We ran DFT (r2SCAN) on the (101) surface of Zr3Sb in I-4 (ending in ZrSb over Zr) and found that its work function is 3.9 eV.
We ran DFT (r2SCAN) on the (010) surface of HoPt2Si in Pnma (ending in half a plane of Pt over Pt) and found that its work function is 4.6 eV.
When the tetragonal Fe$_{6}$CoSi (101) surface in P4/mmm (a half layer of Fe termination above 2 Fe and 2 Fe) is calculated with DFT (r2SCAN), the work function is 4.0 eV.
We ran DFT (r2SCAN) on the (111) surface of TiW3 in Fm-3m (ending in half a plane of Ti over W) and found that its work function is 3.8 eV.